Relaxed structures from a DFT study of Ni on Ga's site in Ga7AlAs8 (F-43m)

They can include metastable forms and reference structures, such as a clean host or a free molecule. Learned potentials proposed many of the starting structures, and made any amorphous part.

A periodic cell (Al8As64Ga55Ni, charge -1, atomic moments summing to 1.6 μB), relaxed in r2SCAN:
128
Lattice="-11.3396 0 11.3396 0 11.3396 11.3396 -11.3396 11.3396 0" pbc="T T T"
Ga -2.816 2.815 0.009
Ga -5.663 5.665 0
Ga -8.507 8.517 0.032
Ni -11.281 11.267 0.042
As -1.352 1.356 1.297
As -4.247 4.248 1.412
As -7.074 7.077 1.42
As -9.921 9.937 1.418
Ga -2.787 0.028 2.782
Ga -5.662 2.834 2.834
Ga -0.024 2.788 2.783
Ga -8.501 5.669 2.835
Ga -2.834 5.665 2.833
Ga -11.306 8.517 2.831
Ga -8.503 11.309 2.836
As -4.236 1.407 4.234
As -1.408 4.238 4.234
As -7.08 4.253 4.249
As -12.756 9.927 4.239
As -9.924 12.754 4.24
As -9.919 7.079 4.261
As -4.252 7.079 4.255
As -7.072 9.917 4.264
Ga -5.668 0.008 5.666
Ga -8.497 2.84 5.67
Ga -2.834 2.834 5.658
Ga -11.335 5.665 5.672
Al -5.666 5.664 5.671
Ga -0.005 5.668 5.665
Ga -14.169 8.511 5.659
Ga -8.501 8.503 5.672
Ga -2.835 8.503 5.667
Al -11.34 11.341 5.656
Ga -5.664 11.337 5.672
Ga -8.513 14.172 5.659
As -7.098 1.41 7.095
As -9.922 4.249 7.087
As -4.243 4.252 7.086
As -12.758 7.087 7.084
As -7.08 7.085 7.085
As -1.41 7.098 7.092
As -15.594 9.922 7.084
As -9.927 9.926 7.082
As -4.251 9.923 7.084
As -12.756 12.755 7.081
As -7.089 12.759 7.084
As -9.922 15.596 7.09
Ga -8.552 0.033 8.543
Ga -11.326 2.818 8.515
Ga -5.676 2.84 8.497
Ga -8.499 5.665 8.498
Ga -2.835 5.68 8.503
Ga -17.022 8.513 8.511
Ga -11.334 8.501 8.501
Ga -5.665 8.504 8.503
Ga -0.03 8.555 8.537
Ga -14.178 11.345 8.502
Ga -8.503 11.335 8.501
Ga -2.825 11.328 8.508
Ga -11.345 14.176 8.504
Ga -5.668 14.175 8.505
Ga -8.516 17.03 8.513
As -7.103 4.237 9.928
As -12.758 4.25 9.917
As -15.593 7.088 9.917
As -9.922 7.079 9.92
As -4.24 7.102 9.931
As -18.443 9.931 9.922
As -12.759 9.921 9.918
As -7.082 9.924 9.923
As -15.601 12.76 9.92
As -9.921 12.757 9.922
As -4.254 12.76 9.915
As -12.756 15.6 9.923
As -7.093 15.597 9.919
As -9.931 18.453 9.929
As -10.039 1.361 9.976
As -1.369 10.04 9.962
Ga -8.553 2.789 11.31
Al -11.341 5.659 11.334
Ga -5.67 5.668 11.329
Ga -14.177 8.503 11.341
Ga -8.503 8.501 11.332
Ga -2.793 8.559 11.308
Al -17.023 11.342 11.335
Ga -11.34 11.338 11.338
Al -5.658 11.341 11.336
Ga -14.177 14.177 11.332
Ga -8.504 14.177 11.344
Al -11.341 17.027 11.337
As -9.928 4.241 12.747
As -15.597 9.928 12.749
As -12.749 18.452 12.749
As -12.754 7.082 12.75
As -7.086 7.084 12.753
As -9.919 9.922 12.756
As -4.242 9.928 12.752
As -18.44 12.752 12.752
As -12.757 12.759 12.755
As -7.081 12.755 12.753
As -15.591 15.597 12.756
As -9.927 15.6 12.751
Ga -8.515 5.659 14.162
Ga -17.003 8.502 14.175
Ga -11.344 8.503 14.172
Ga -5.663 8.513 14.164
Ga -14.178 11.336 14.173
Ga -8.503 11.346 14.175
Ga -17.021 14.17 14.163
Ga -11.333 14.177 14.174
Ga -14.165 17.028 14.163
As -9.922 7.087 15.588
As -12.755 9.925 15.592
As -7.087 9.924 15.592
As -15.595 12.761 15.587
As -9.921 12.759 15.597
As -18.428 15.596 15.587
As -12.757 15.597 15.585
As -15.596 18.43 15.589
Ga -8.515 8.513 17.016
Al -11.34 11.342 17.013
Ga -14.172 14.175 17.008
Al -17.012 17.011 17.007
As -9.926 9.932 18.434
As -12.759 12.76 18.419
As -15.596 15.596 18.421
As -18.428 18.431 18.422
Ga -14.172 17.003 19.845

A periodic cell (Al8As64Ga55Ni, charge -2, atomic moments summing to 0.9 μB), relaxed in r2SCAN:
128
Lattice="-11.3396 0 11.3396 0 11.3396 11.3396 -11.3396 11.3396 0" pbc="T T T"
Ga -2.803 2.812 0.046
Ga -5.67 5.669 0.012
Ga -8.533 8.53 0.051
As -1.322 1.388 1.325
As -9.957 10.006 1.338
As -4.25 4.258 1.414
As -7.083 7.086 1.415
Ga -2.773 0.057 2.77
Ga -5.658 2.842 2.839
Ga -0.046 2.816 2.804
Ga -8.496 5.677 2.84
Ga -2.844 5.669 2.844
Ga -5.674 8.498 2.842
Ga -11.283 8.554 2.78
Ga -8.529 11.293 2.808
As -4.238 1.406 4.236
As -9.93 7.095 4.242
As -12.747 9.933 4.221
As -9.927 12.757 4.23
As -7.089 4.248 4.255
As -1.416 4.259 4.254
As -4.255 7.089 4.261
As -7.082 9.925 4.256
Ga -14.158 8.524 5.647
Al -11.339 11.345 5.645
Ga -5.669 0.016 5.669
Ga -8.5 2.838 5.686
Ga -2.844 2.842 5.657
Ga -11.327 5.669 5.67
Al -5.671 5.667 5.669
Ga -0.009 5.67 5.667
Ga -8.499 8.5 5.662
Ga -2.838 8.502 5.678
Ga -5.67 11.333 5.669
Ga -8.517 14.164 5.653
As -7.104 1.402 7.105
As -9.935 4.241 7.104
As -4.255 4.253 7.088
As -12.756 7.092 7.08
As -7.082 7.086 7.086
As -1.414 7.082 7.082
As -15.592 9.924 7.081
As -9.924 9.927 7.074
As -4.257 9.927 7.083
As -12.759 12.758 7.073
As -7.088 12.76 7.084
As -9.922 15.592 7.085
Ga -5.684 2.84 8.498
Ga -14.165 5.667 8.512
Ga -8.499 5.664 8.5
Ga -2.839 5.677 8.499
Ga -17.022 8.521 8.515
Ga -11.332 8.506 8.499
Ga -5.662 8.504 8.503
Ga -0.051 8.53 8.532
Ga -14.179 11.35 8.499
Ga -8.503 11.336 8.5
Ga -2.807 11.293 8.532
Ga -11.347 14.176 8.499
Ga -5.658 14.164 8.515
Ga -8.516 17.022 8.514
Ga -8.566 0.041 8.568
Ga -11.304 2.787 8.564
As -12.76 4.247 9.925
As -7.102 4.241 9.934
As -15.598 7.088 9.921
As -9.924 7.082 9.922
As -4.245 7.095 9.931
As -18.449 9.923 9.928
As -12.762 9.923 9.919
As -7.078 9.931 9.925
As -15.606 12.757 9.922
As -9.92 12.762 9.922
As -4.23 12.76 9.923
As -12.755 15.601 9.922
As -7.086 15.595 9.92
As -9.924 18.447 9.923
As -10.041 1.314 10.042
As -1.335 10.006 9.959
Ga -8.562 2.787 11.303
Al -11.342 5.658 11.339
Ga -5.672 5.669 11.329
Ga -14.182 8.504 11.346
Ga -8.501 8.506 11.331
Ga -2.782 8.555 11.282
Al -17.031 11.339 11.337
Ga -11.339 11.34 11.338
Al -5.644 11.346 11.337
Ga -14.177 14.175 11.329
Ga -8.499 14.179 11.347
Al -11.335 17.029 11.335
Ni -11.376 22.632 11.38
As -4.225 9.931 12.747
As -12.748 18.448 12.746
As -9.926 4.247 12.756
As -12.759 7.083 12.756
As -7.084 7.092 12.756
As -15.603 9.926 12.756
As -9.92 9.924 12.76
As -18.443 12.754 12.752
As -12.757 12.759 12.758
As -7.074 12.757 12.756
As -15.59 15.592 12.756
As -9.922 15.602 12.756
Ga -8.514 5.664 14.164
Ga -11.348 8.504 14.179
Ga -5.651 8.523 14.159
Ga -14.177 11.333 14.177
Ga -8.501 11.351 14.178
Ga -17.023 14.165 14.162
Ga -11.329 14.176 14.177
Ga -14.161 17.027 14.16
As -9.921 7.092 15.594
As -12.755 9.929 15.602
As -7.084 9.926 15.593
As -15.591 12.761 15.591
As -9.924 12.756 15.608
As -18.427 15.596 15.591
As -12.756 15.594 15.589
As -15.591 18.431 15.591
Ga -8.514 8.52 17.024
Al -11.339 11.34 17.036
Ga -14.164 14.167 17.023
Al -17.01 17.012 17.009
As -9.926 9.924 18.45
As -12.755 12.757 18.445
As -15.592 15.596 18.429
As -18.425 18.431 18.428

A periodic cell (Al8As64Ga55Ni, atomic moments summing to 2.2 μB), relaxed in r2SCAN:
128
Lattice="-11.3396 0 11.3396 0 11.3396 11.3396 -11.3396 11.3396 0" pbc="T T T"
Ga -2.819 2.817 0.008
Ga -8.525 8.524 0.003
As -1.359 1.36 1.357
As -4.253 4.25 1.42
As -7.096 7.093 1.417
As -9.978 9.98 1.365
Ga -2.817 0.006 2.816
Ga -0.009 2.817 2.818
Ga -11.338 8.522 2.817
Ga -8.521 11.337 2.819
As -4.25 1.416 4.249
As -9.923 7.092 4.246
As -12.759 9.925 4.248
As -7.093 9.919 4.248
As -9.929 12.756 4.249
As -1.421 4.249 4.251
As -7.088 4.255 4.254
As -4.254 7.087 4.254
Al -5.67 5.67 5.669
Ga -8.509 8.505 5.672
Al -11.341 11.339 5.665
Ga -14.176 14.172 5.674
Ga -8.506 14.172 5.665
As -7.094 1.416 7.093
As -9.92 4.249 7.089
As -4.255 4.255 7.087
As -12.758 7.087 7.089
As -7.086 7.085 7.085
As -1.419 7.092 7.095
As -15.591 9.921 7.088
As -9.927 9.925 7.086
As -4.251 9.919 7.091
As -12.754 12.753 7.084
As -7.089 12.757 7.088
As -9.922 15.59 7.088
Ga -8.526 0.005 8.525
Ga -11.333 2.818 8.521
Ga -8.507 5.672 8.507
Ga -11.337 8.505 8.506
Ga -5.674 8.504 8.508
Ga -0.005 8.524 8.524
Ga -14.174 11.342 8.505
Ga -8.506 11.336 8.505
Ga -2.821 11.336 8.52
Ga -17.007 14.171 8.506
Ga -11.343 14.173 8.505
Ga -5.665 14.172 8.506
Ga -14.174 17.006 8.508
Ga -8.506 17.012 8.505
As -12.756 4.246 9.925
As -7.09 4.248 9.92
As -15.591 7.087 9.921
As -9.928 7.084 9.928
As -4.248 7.091 9.922
As -18.432 9.925 9.921
As -12.758 9.922 9.922
As -7.087 9.925 9.926
As -15.595 12.751 9.927
As -9.923 12.757 9.922
As -4.25 12.755 9.928
As -12.754 15.592 9.925
As -7.089 15.59 9.921
As -9.926 18.43 9.924
As -9.983 1.363 9.982
As -1.366 9.98 9.977
Ga -8.522 2.817 11.333
Al -11.341 5.662 11.341
Ga -14.174 8.504 11.342
Ga -8.506 8.504 11.336
Ga -2.818 8.522 11.336
Al -17.015 11.338 11.339
Ga -11.34 11.34 11.339
Al -5.666 11.338 11.34
Ga -14.174 14.172 11.336
Ga -8.506 14.173 11.342
Ga -17.009 17.009 11.344
Al -11.34 17.013 11.338
Ni -11.34 22.676 11.339
As -9.925 4.245 12.755
As -12.754 7.084 12.754
As -7.089 7.087 12.757
As -15.593 9.925 12.753
As -9.923 9.922 12.757
As -4.248 9.925 12.757
As -18.43 12.756 12.752
As -12.757 12.756 12.756
As -7.086 12.753 12.753
As -15.591 15.59 12.757
As -9.927 15.592 12.753
As -12.756 18.429 12.754
Ga -14.174 5.672 14.174
Ga -17.008 8.506 14.171
Ga -11.343 8.504 14.174
Ga -14.174 11.336 14.174
Ga -8.506 11.342 14.174
Ga -17.014 14.172 14.174
Ga -11.337 14.172 14.173
Ga -5.675 14.172 14.175
Ga -19.846 17.002 14.173
Ga -14.174 17.012 14.174
Ga -8.508 17.006 14.172
Ga -17.005 19.843 14.173
As -9.921 7.086 15.591
As -12.754 9.925 15.593
As -7.089 9.921 15.591
As -15.591 12.757 15.591
As -9.928 12.751 15.594
As -18.427 15.591 15.593
As -12.758 15.59 15.59
As -15.595 18.423 15.594
Ga -14.172 8.505 17.008
Ga -17.01 11.342 17.008
Al -11.34 11.337 17.015
Ga -14.173 14.172 17.015
Ga -8.507 14.17 17.006
Ga -22.676 17.01 17.011
Al -17.009 17.006 17.009
Ga -11.344 17.01 17.008
Ga -19.845 19.843 17.014
Ga -14.174 19.842 17.005
Ga -17.011 22.674 17.01
As -9.922 9.924 18.432
As -12.753 12.755 18.43
As -15.593 15.591 18.427
As -18.425 18.422 18.424
Ga -14.173 17.002 19.845
Ga -17.014 19.842 19.844
Ga -17.012 17.011 22.675

A periodic cell (Al4As32Ga27Ni, charge -1, atomic moments summing to 1.6 μB), relaxed in r2SCAN:
64
Lattice="0 11.3396 0 -11.3396 0 0 0 0 11.3396" pbc="T T T"
Ga -2.797 2.794 0.011
Al -0.006 5.667 0.009
Ga -8.546 8.543 0.01
Al -5.673 11.335 0.009
As -1.356 1.32 1.352
As -7.095 1.422 1.411
As -9.919 4.244 1.41
As -4.243 4.243 1.408
As -7.098 7.098 1.409
As -1.423 7.089 1.419
As -4.25 9.917 1.419
As -10.02 9.983 1.352
Ga -2.812 0.022 2.808
Ga -5.664 2.829 2.83
Ga -0.01 2.793 2.796
Ga -8.512 5.675 2.83
Ga -2.834 5.669 2.834
Ga -11.318 8.527 2.807
Ga -5.67 8.506 2.833
Ga -8.547 11.33 2.795
As -4.244 1.41 4.247
As -1.411 4.24 4.244
As -7.088 4.252 4.241
As -9.929 7.096 4.247
As -7.1 9.928 4.243
As -1.414 9.926 4.241
As -9.931 1.408 4.257
As -4.259 7.082 4.262
Ga -5.667 0.011 5.663
Ga -8.505 2.835 5.662
Ga -2.829 2.827 5.672
Ga -11.328 5.673 5.663
Al -5.676 5.662 5.672
Ga -8.513 8.511 5.673
Ga -2.828 8.512 5.661
Al -0.007 11.334 5.679
As -7.084 1.416 7.079
As -1.412 1.416 7.104
As -9.923 4.256 7.08
As -4.243 4.257 7.086
As -7.082 7.096 7.086
As -1.412 7.096 7.092
As -9.924 9.929 7.103
As -4.244 9.927 7.092
Ga -8.515 0.037 8.517
Ga -11.302 2.826 8.517
Ga -5.666 2.836 8.498
Ga -8.503 5.674 8.498
Ga -2.826 5.671 8.511
Ga -5.669 8.513 8.511
Ga -0.015 8.535 8.547
Ga -2.805 11.325 8.548
As -9.941 1.399 9.948
As -4.262 1.415 9.929
As -1.41 4.242 9.923
As -7.08 4.26 9.92
As -9.926 7.078 9.929
As -4.25 7.089 9.928
As -7.097 9.931 9.923
As -1.366 9.974 10.02
Ni -11.303 0.037 11.281
Ga -8.51 2.83 11.303
Ga -5.668 5.673 11.333
Ga -2.818 8.522 11.317

A periodic cell (Al4As32Ga27Ni, charge +1), relaxed in HSE06:
64
Lattice="0 11.3396 0 -11.3396 0 0 0 0 11.3396" pbc="T T T"
Al -0.019 5.66 0.014
Ga -2.832 8.508 0.023
Al -5.68 11.322 0.014
As -1.355 1.252 1.357
As -7.1 1.42 1.395
As -9.92 4.24 1.395
As -4.234 4.222 1.408
As -7.118 7.106 1.408
As -1.431 7.07 1.428
As -4.27 9.908 1.427
As -10.089 9.984 1.358
Ga -8.55 0.04 2.794
Ga -11.3 2.791 2.794
Ga -5.672 2.828 2.825
Ga -8.511 5.667 2.825
Ga -2.843 5.658 2.838
Ga -5.682 8.497 2.838
Ga -0.029 8.503 2.835
Ga -2.837 11.311 2.834
As -4.243 1.414 4.238
As -1.413 4.224 4.23
As -7.085 4.255 4.237
As -9.925 7.096 4.239
As -7.116 9.926 4.23
As -9.933 1.407 4.276
As -4.267 7.073 4.259
As -1.434 9.907 4.268
Ga -5.665 0.019 5.662
Ga -8.491 2.848 5.662
Ga -2.83 2.83 5.669
Ga -11.321 5.675 5.662
Al -5.676 5.663 5.673
Ga -8.511 8.51 5.669
Ga -2.845 8.495 5.677
Al -0.018 11.322 5.674
As -7.08 1.422 7.076
As -1.4 1.421 7.093
As -9.917 4.259 7.075
As -4.243 4.254 7.082
As -7.086 7.096 7.081
As -1.415 7.105 7.112
As -9.919 9.94 7.093
As -4.235 9.926 7.113
Ga -8.509 0.039 8.504
Ga -2.796 0.04 8.545
Ga -11.3 2.832 8.503
Ga -5.667 2.847 8.49
Ga -8.493 5.673 8.49
Ga -2.83 5.667 8.508
Ga -11.3 8.543 8.545
Ga -5.673 8.51 8.508
As -4.28 1.406 9.93
As -1.401 4.24 9.915
As -7.083 4.258 9.915
As -9.934 7.06 9.931
As -4.241 7.099 9.922
As -7.099 9.94 9.915
As -9.984 1.357 9.97
As -1.354 9.985 10.075
Ni -11.306 0.033 11.305
Ga -8.513 2.827 11.295
Ga -2.794 2.786 11.298
Ga -5.665 5.675 11.316
Ga -8.553 8.547 11.298

A periodic cell (Al4As32Ga27Ni, charge +1), relaxed in HSE06:
64
Lattice="0 11.3396 0 -11.3396 0 0 0 0 11.3396" pbc="T T T"
Al -0.014 5.657 0.01
Ga -2.829 8.511 0.009
Al -5.683 11.327 0.01
As -1.392 1.321 1.391
As -7.102 1.419 1.407
As -9.921 4.239 1.407
As -4.244 4.232 1.412
As -7.108 7.096 1.412
As -1.428 7.071 1.424
As -10.019 9.948 1.391
As -4.268 9.911 1.423
Ga -8.541 0.014 2.805
Ga -11.325 2.799 2.804
Ga -5.671 2.827 2.824
Ga -8.512 5.669 2.824
Ga -2.84 5.661 2.835
Ga -5.679 8.5 2.835
Ga -0.014 8.507 2.83
Ga -2.833 11.326 2.829
As -4.247 1.41 4.244
As -7.09 4.25 4.241
As -1.417 4.233 4.24
As -9.929 7.092 4.243
As -7.107 9.922 4.24
As -9.931 1.409 4.271
As -4.268 7.072 4.26
As -1.43 9.911 4.264
Ga -5.661 0.008 5.658
Ga -8.496 2.843 5.665
Ga -2.829 2.829 5.667
Ga -11.332 5.679 5.659
Al -5.678 5.662 5.673
Ga -8.512 8.511 5.667
Ga -2.842 8.499 5.673
Al -0.013 11.326 5.677
As -7.075 1.412 7.071
As -1.412 1.418 7.095
As -4.248 4.25 7.086
As -9.927 4.264 7.07
As -7.09 7.092 7.085
As -1.418 7.098 7.103
As -9.922 9.928 7.095
As -4.243 9.922 7.103
Ga -8.502 0.03 8.498
Ga -2.807 0.015 8.537
Ga -11.31 2.838 8.497
Ga -5.67 2.843 8.493
Ga -8.497 5.67 8.493
Ga -2.829 5.669 8.508
Ga -11.325 8.532 8.537
Ga -5.671 8.511 8.507
As -9.926 1.414 9.915
As -4.276 1.408 9.928
As -1.413 4.239 9.918
As -7.077 4.264 9.924
As -9.931 7.064 9.929
As -4.245 7.095 9.924
As -7.099 9.928 9.918
As -1.389 9.95 10.011
Ni -11.295 0.044 11.295
Ga -8.505 2.835 11.303
Ga -2.807 2.797 11.322
Ga -5.66 5.679 11.326
Ga -8.542 8.534 11.322

A periodic cell (Al4As32Ga27Ni, net moment 3 μB), relaxed in HSE06 with forces of up to 0.14 eV/Å left:
64
Lattice="0 11.3396 0 -11.3396 0 0 0 0 11.3396" pbc="T T T"
Al -0.009 5.664 0.004
Al -5.676 11.331 0.004
Ni -0.048 11.292 0.029
As -7.092 1.422 1.404
As -1.376 1.388 1.377
As -9.918 4.248 1.404
As -4.248 4.25 1.416
As -7.09 7.091 1.416
As -1.412 7.099 1.411
As -4.241 9.927 1.411
As -9.952 9.964 1.377
Ga -8.51 0.013 2.823
Ga -2.821 0.018 2.818
Ga -11.327 2.83 2.823
Ga -5.672 2.834 2.828
Ga -8.505 5.667 2.828
Ga -2.832 5.682 2.826
Ga -11.322 8.519 2.819
Ga -5.658 8.508 2.826
As -4.253 1.42 4.248
As -7.089 4.25 4.249
As -1.422 4.253 4.244
As -9.92 7.087 4.248
As -7.087 9.918 4.245
As -1.415 9.926 4.237
As -9.931 1.409 4.257
As -4.26 7.08 4.256
Ga -5.675 0.014 5.671
Ga -8.506 2.834 5.67
Ga -2.832 2.834 5.668
Ga -11.326 5.665 5.671
Al -5.676 5.664 5.672
Ga -8.506 8.508 5.668
Ga -2.831 8.509 5.654
Al -0.008 11.331 5.67
As -7.098 1.415 7.095
As -1.407 1.423 7.087
As -9.925 4.242 7.095
As -4.254 4.25 7.084
As -7.09 7.087 7.084
As -1.422 7.089 7.084
As -9.916 9.932 7.088
As -4.25 9.918 7.084
Ga -8.538 0.028 8.535
Ga -2.828 0.015 8.505
Ga -11.313 2.801 8.534
Ga -5.673 2.834 8.503
Ga -8.506 5.667 8.503
Ga -2.832 5.665 8.502
Ga -11.325 8.512 8.505
Ga -5.674 8.508 8.502
As -4.261 1.409 9.928
As -7.098 4.242 9.922
As -1.408 4.247 9.913
As -9.93 7.079 9.928
As -4.253 7.087 9.914
As -7.093 9.932 9.913
As -1.39 9.95 9.936
As -10.014 1.326 10.011
Ga -8.537 2.803 11.31
Ga -2.822 2.826 11.326
Ga -5.674 5.665 11.325
Ga -8.513 8.518 11.326
Ga -2.826 8.514 11.322

A periodic cell (Al4As32Ga27Ni, charge -2, net moment 1 μB), relaxed in HSE06 with forces of up to 0.17 eV/Å left:
64
Lattice="0 11.3396 0 -11.3396 0 0 0 0 11.3396" pbc="T T T"
Ni -11.312 0.034 0.05
Ga -2.837 2.818 0.035
Ga -8.523 8.505 0.035
As -1.401 1.37 1.339
As -9.975 9.941 1.335
As -7.115 1.405 1.4
As -9.936 4.224 1.401
As -4.271 4.26 1.417
As -7.08 7.07 1.416
As -1.417 7.098 1.399
As -4.241 9.923 1.4
Ga -2.818 0.051 2.794
Ga -5.689 2.819 2.818
Ga -0.062 2.796 2.792
Ga -8.52 5.652 2.818
Ga -2.833 5.681 2.819
Ga -11.289 8.522 2.792
Ga -5.66 8.508 2.819
Ga -8.546 11.279 2.788
As -9.949 1.39 4.223
As -4.269 1.413 4.249
As -7.098 4.241 4.245
As -1.429 4.253 4.247
As -9.926 7.071 4.248
As -7.089 9.913 4.245
As -1.413 9.927 4.214
As -4.26 7.081 4.256
Ga -8.529 2.811 5.644
Ga -2.823 8.518 5.649
Ga -5.677 -0.001 5.664
Ga -2.837 2.822 5.666
Al -5.681 5.659 5.666
Ga 0 5.664 5.665
Ga -8.517 8.503 5.665
Al -0.015 11.324 5.667
As -7.1 1.409 7.073
As -1.422 1.408 7.093
As -9.931 4.24 7.073
As -4.258 4.246 7.082
As -7.093 7.082 7.082
As -1.42 7.09 7.078
As -9.93 9.917 7.092
As -4.249 9.922 7.078
Ga -8.541 0.04 8.526
Ga -11.299 2.799 8.527
Ga -5.675 2.817 8.5
Ga -8.522 5.664 8.499
Ga -2.831 5.666 8.5
Ga -5.673 8.509 8.499
Ga -0.046 8.539 8.542
Ga -2.798 11.293 8.545
As -4.256 1.404 9.922
As -7.096 4.243 9.911
As -1.426 4.232 9.916
As -9.935 7.084 9.921
As -4.255 7.085 9.915
As -7.107 9.913 9.915
As -10.002 1.337 9.965
As -1.326 10.01 10.003
Ga -8.55 2.79 11.272
Ga -5.676 5.665 11.323
Al -0.013 5.655 11.333
Ga -2.796 8.544 11.274
Al -5.684 11.326 11.333

A periodic cell (Al4As32Ga27Ni, charge -3), relaxed in HSE06:
64
Lattice="0 11.3396 0 -11.3396 0 0 0 0 11.3396" pbc="T T T"
Ni -0.004 11.321 0.004
Ga -2.789 2.785 0.059
Ga -8.539 8.537 0.061
As -1.297 1.327 1.297
As -9.998 10.029 1.296
As -7.102 1.405 1.407
As -9.921 4.225 1.408
As -4.245 4.258 1.413
As -7.067 7.078 1.411
As -1.395 7.121 1.394
As -4.206 9.931 1.395
Ga -2.767 0.081 2.766
Ga -5.669 2.822 2.817
Ga -0.059 2.785 2.789
Ga -8.505 5.657 2.818
Ga -2.809 5.69 2.808
Ga -5.638 8.517 2.808
Ga -11.246 8.56 2.765
Ga -8.538 11.264 2.787
As -9.927 1.395 4.23
As -4.245 1.416 4.245
As -7.087 4.239 4.25
As -1.413 4.258 4.245
As -9.913 7.081 4.245
As -4.248 7.08 4.248
As -7.066 9.914 4.248
As -1.395 9.93 4.205
Ga -2.808 8.517 5.638
Ga -5.663 0.008 5.662
Ga -8.516 2.81 5.663
Ga -2.817 2.822 5.669
Ga -11.319 5.66 5.662
Al -5.669 5.659 5.668
Ga -8.506 8.509 5.668
Al 0.001 11.327 5.668
As -7.092 1.399 7.091
As -1.408 1.405 7.103
As -9.925 4.235 7.091
As -4.25 4.239 7.086
As -7.087 7.079 7.087
As -1.411 7.077 7.066
As -9.921 9.918 7.102
As -4.248 9.914 7.065
Ga -5.663 2.81 8.514
Ga -8.515 5.664 8.514
Ga -2.819 5.657 8.504
Ga -5.668 8.508 8.504
Ga -0.062 8.537 8.539
Ga -2.789 11.263 8.538
Ga -8.563 0.061 8.562
Ga -11.266 2.766 8.561
As -4.23 1.395 9.927
As -7.09 4.235 9.924
As -1.408 4.224 9.921
As -9.928 7.097 9.927
As -4.246 7.08 9.913
As -7.103 9.918 9.92
As -10.048 1.28 10.049
As -1.297 10.029 9.998
Ga -2.767 8.56 11.244
Ga -8.56 2.767 11.265
Al -11.338 5.658 11.337
Ga -5.663 5.66 11.319
Al -5.669 11.326 11.337

A periodic cell (Al4As32Ga27Ni, charge +1, net moment 2 μB), relaxed in HSE06 with forces of up to 0.16 eV/Å left:
64
Lattice="0 11.3396 0 -11.3396 0 0 0 0 11.3396" pbc="T T T"
Al -0.012 5.666 0.005
Al -5.673 11.328 0.005
Ni -0.046 11.294 0.041
As -7.093 1.42 1.4
As -1.39 1.379 1.361
As -9.92 4.246 1.4
As -4.253 4.252 1.417
As -7.088 7.087 1.417
As -1.417 7.093 1.415
As -9.961 9.95 1.361
As -4.247 9.922 1.415
Ga -8.508 0.027 2.819
Ga -2.822 0.012 2.819
Ga -11.313 2.832 2.82
Ga -5.67 2.838 2.832
Ga -8.502 5.67 2.832
Ga -2.832 5.682 2.833
Ga -11.328 8.517 2.819
Ga -5.658 8.508 2.833
As -4.253 1.417 4.244
As -7.093 4.247 4.247
As -1.423 4.245 4.24
As -9.923 7.087 4.245
As -7.094 9.917 4.24
As -1.416 9.924 4.234
As -9.936 1.404 4.255
As -4.261 7.079 4.258
Ga -5.67 0.021 5.675
Ga -8.503 2.838 5.671
Ga -2.831 2.837 5.669
Ga -11.319 5.669 5.674
Al -5.674 5.666 5.672
Ga -8.503 8.509 5.669
Ga -2.826 8.514 5.655
Al -0.011 11.329 5.67
As -7.103 1.411 7.093
As -1.406 1.423 7.083
As -9.929 4.237 7.093
As -4.255 4.249 7.082
As -7.091 7.085 7.082
As -1.423 7.094 7.088
As -9.917 9.934 7.083
As -4.245 9.916 7.089
Ga -8.535 0.025 8.538
Ga -2.821 0.038 8.513
Ga -11.314 2.805 8.538
Ga -5.675 2.84 8.499
Ga -8.499 5.665 8.499
Ga -2.83 5.669 8.502
Ga -11.301 8.519 8.513
Ga -5.671 8.51 8.502
As -4.271 1.412 9.926
As -7.101 4.239 9.92
As -1.41 4.247 9.911
As -9.928 7.069 9.926
As -4.25 7.09 9.91
As -7.093 9.93 9.911
As -1.389 9.951 9.948
As -10.03 1.31 10.014
Ga -8.535 2.805 11.312
Ga -2.828 2.839 11.321
Ga -5.671 5.668 11.322
Ga -8.501 8.511 11.321
Ga -2.826 8.514 11.337

A periodic cell (Al4As32Ga27Ni, net moment 1 μB), relaxed in HSE06:
64
Lattice="0 11.3396 0 -11.3396 0 0 0 0 11.3396" pbc="T T T"
Ga -2.817 2.808 0.013
Al -0.01 5.655 0.005
Ga -8.53 8.524 0.015
Ga -2.834 8.506 0.011
Al -5.687 11.327 0.005
As -1.403 1.326 1.356
As -7.105 1.414 1.409
As -9.924 4.236 1.41
As -4.25 4.245 1.413
As -7.094 7.087 1.411
As -1.419 7.076 1.421
As -10.016 9.937 1.356
As -4.264 9.92 1.422
Ga -2.827 0.009 2.823
Ga -5.673 2.831 2.828
Ga -0.009 2.793 2.796
Ga -8.507 5.666 2.829
Ga -2.838 5.671 2.839
Ga -11.332 8.513 2.824
Ga -5.671 8.501 2.838
Ga -8.547 11.329 2.796
As -9.94 1.399 4.249
As -4.252 1.413 4.245
As -7.092 4.247 4.248
As -1.417 4.236 4.234
As -9.929 7.085 4.244
As -7.103 9.924 4.235
As -4.261 7.08 4.265
As -1.423 9.918 4.251
Ga -5.661 0.008 5.663
Ga -8.508 2.831 5.661
Ga -2.827 2.829 5.669
Ga -11.333 5.678 5.664
Al -5.677 5.666 5.675
Ga -8.512 8.512 5.667
Ga -2.83 8.51 5.676
Al -0.011 11.326 5.677
As -7.075 1.416 7.07
As -1.41 1.417 7.093
As -4.253 4.248 7.079
As -9.924 4.263 7.07
As -7.093 7.091 7.082
As -1.416 7.095 7.103
As -9.92 9.928 7.095
As -4.244 9.925 7.102
Ga -8.502 0.035 8.504
Ga -2.801 0.011 8.549
Ga -11.307 2.838 8.504
Ga -5.665 2.838 8.505
Ga -8.503 5.675 8.504
Ga -2.83 5.664 8.51
Ga -11.329 8.538 8.548
Ga -5.672 8.51 8.511
As -9.924 1.417 9.912
As -4.27 1.405 9.93
As -1.416 4.238 9.917
As -7.078 4.263 9.917
As -9.932 7.073 9.93
As -4.249 7.088 9.92
As -7.103 9.922 9.915
As -1.396 9.943 10.008
Ni -11.299 0.043 11.294
Ga -8.504 2.836 11.305
Ga -5.662 5.675 11.337
